Compound, Space group, System, Theory, Remark, Result
non-crystalline Ga-Zn oxide of metal composition Ga:Zn = 1:2, -, "Zn atom (with a share of the trapped electrons; neighbours O at 1.94 and 1.94 Å; nearest metal Ga at 2.47 Å; 1.29 Å from the defect) at an O vacancy (charge 0; the missing O was bonded to 1 Ga and 2 Zn; nearest metals Zn at 1.3 Å, Ga at 1.6 Å, Zn at 2.2 Å, Zn at 3.4 Å and Ga at 3.4 Å)", HSE06 on r²SCAN geometries, such values missed their lab check; a learned potential made the glass, ⁶⁷Zn C_Q 43.1 MHz; asymmetry ηQ of the quadrupole coupling tensor 0.39
Sr/Ta co-doped tetragonal HfO2 (P42/nmc) with 6.25% Sr and 12.5% Ta on the cation sites, -, "stress-free, one quasi-random Hf26Ta4Sr2O64 cell", HSE06 on r²SCAN+rVV10 geometries, "not checked against measurements; the tetragonal cell is distorted, and is tetragonal only on average", "highest occupied energy level vs. that of the polar Pca2_1 polymorph, aligned on the anions 0.18 eV; conduction band edge relative to that of the polar Pca21 phase, with levels aligned at the anions 0.04 eV"
"interstitial Cs in p-OSG (SiCOH), CH3/Si = 2/3", -, "charge +1, mean over cells", DD-PBE0 on r²SCAN geometries, not checked against measurements; the glass is a bond-switching model; a saddle is unconfirmed, barrier for 10 Å migration out of its deepest site 0.55 eV
amorphous In-Ga oxide (In:Ga = 1:2), -, "In atom (bonded to 6 O; 2.71 Å from the defect) at interstitial H (charge +1; as a hydroxyl; nearest metals Ga at 2.4 Å, In at 2.6 Å, In at 2.7 Å, In at 2.9 Å and Ga at 3.1 Å)", HSE06 on r²SCAN geometries, "such values missed their lab check, which had only other elements; a learned potential made the glass", ¹¹⁵In C_Q 220 MHz
amorphous InGaZnO_x (In/Ga/Zn molar ratio 1/4/1), -, "Ga atom (bonded to 4 O; 3.38 Å from the defect) at an O vacancy holding two H (charge 0; as two H on metals; the missing O was bonded to 1 In, 1 Ga and 1 Zn; nearest metals Zn at 2.1 Å, Ga at 2.2 Å, In at 2.6 Å, Ga at 2.8 Å and Zn at 3.1 Å)", HSE06 on r²SCAN geometries, such values missed their lab check; a learned potential made the glass, ⁷¹Ga C_Q -16.5 MHz
interstitial H near the interface of SiO2 on GaN(1-100), -, "3.3 Å into the amorphous SiO2 from interface 1, bonded to 1 O at charge +1, bonded to 1 Si at charge -1", r²SCAN, one site in one model; a metastable level in HSE06; the same calculation in HSE06 missed its lab check, 0/-1 CTL relative to the GaN VBM 0.99 eV
La2Hf2O7 (amorphous), -, "reaction La-O + NH3 → La-NH2 + H-O of one molecule with one La-O bond, at one 2.55 Å bond picked as typical, with the attacked La bonded to 8 O, and the leaving O to 1 Hf and 3 La at angles of 101°, 111° and 115° to the bond", PBE0-D3(BJ) on r²SCAN+rVV10 geometries, "barely checked against measurements; a learned potential made the glass; other bonds change too; probably about 0.2 eV too low, to judge by coupled cluster on molecules; the search is unsure in glasses with a metal; the attacked bond doesn't fully break; a higher saddle may lie on the way", activation energy relative to the molecule's lowest-energy state next to the bond 0.13 eV
amorphous InGaZnO_x (In/Ga/Zn molar ratio 10/1/1), -, "O atom (bonded to 3 In and 1 Zn; 3.05 Å from the defect) at an O vacancy (charge +2; the missing O was bonded to 2 In and 1 Ga; nearest metals Ga at 2.1 Å, In at 2.4 Å, In at 2.4 Å, Zn at 2.9 Å and In at 3.5 Å)", r²SCAN, such values missed their lab check; a learned potential made the glass, NQCC C_Q for ¹⁷O 4.06 MHz; asymmetry ηQ of the quadrupole coupling tensor 0.16
N on O's site with added H near the interface of amorphous SiO2 on β-Ga2O3(-201), -, 3.1 Å into the β-Ga2O3 from interface 1, r²SCAN, one site in one model; the passivant doesn't stay bonded at the defect; the same calculation in HSE06 missed its lab check, (+2/0) charge transition level above the VBM of β-Ga2O3 0.19 eV
rutile SnO2, -, "Co_Sn, in its lowest form at each charge", HSE06, the spin is unsure; not checked against measurements, "ΔV_rel (q = +1, EF = EV) -10.3 Å³; relaxation volume in charge state +1 with the Fermi level at the conduction band minimum -1.5 Å³"
TiI4 adsorbed on Al-terminated Al3Ti(110) precovered with 5.7 C2H5 per nm², -, 1.4 nm² cell, rev-vdW-DF2, this method missed its lab check on clean surfaces; it binds differently on the clean surface, adsorption energy difference from the bare surface (positive if weaker) 1.95 eV
"Be-doped AlSb (F-43m, 5.4×10²⁰ cm⁻³, 3.12% of Al sites substituted)", -, "periodic array of neutral dopants, at the undoped r2SCAN+rVV10 lattice, no spin-orbit coupling", LAK on r²SCAN geometries, the same calculation in HSE06 missed its lab check, calculated doping-induced change in the separation of the host-like conduction and valence band edges -0.022 eV
CeO2, No. 225, "fluorite-type structure, in shear on (001) along [100], other stresses relaxed", r²SCAN, -, volumetric strain at a shear strain of 1.4% 0.0 %; volumetric strain at a shear strain of 3.5% 0.1 %; volumetric strain at a shear strain of 7% 0.3 %; volumetric strain at a shear strain of 10.5% 0.8 %; volumetric strain at a shear strain of 14% 1.4 %; volumetric strain at a shear strain of 17.5% 2.2 %
one Nb atom on free-standing monolayer 1H-WSe2 with a vacancy of one W and all its six Se neighbours, -, -, HSE06+rVV10 on r²SCAN+rVV10 geometries, the same calculation in r2SCAN+rVV10 missed its lab check; includes a lasting relaxation of the sheet; the empty opening is metastable, "binding strength at the deepest site, measured from the isolated atom (positive if bound) 7.86 eV; ΔE_min (ref. adatom on pristine sheet) -6.10 eV"
cubic Y2O3, -, "Ge_Y–H_i complex, charge 0, C1 symmetry, local vibrational mode: the 2nd highest of 3, a bend or wag of H across its bond to O", HSE06 at r²SCAN's lattice, -, wave number within the harmonic approximation 909 1/cm
Au, No. 225, "freestanding 1.19-nm-thick (111)-oriented thin film, 5 atomic layers, with 6.8 Cl atoms/nm² adsorbed in an ordered layer on the top face, 300 K, current along [10-1]", r²SCAN, not checked against measurements; the adsorbed atoms are so close that they probably repel and overlap, Sharvin conductance per width GSh/W at a Fermi-level offset of -0.2 eV 9.89 G₀/nm; Sharvin conductance per width GSh/W at a Fermi-level offset of -0.1 eV 10.2 G₀/nm; Sharvin conductance per width GSh/W at a Fermi-level offset of +0.1 eV 10.3 G₀/nm; Sharvin conductance per width GSh/W at a Fermi-level offset of +0.2 eV 9.77 G₀/nm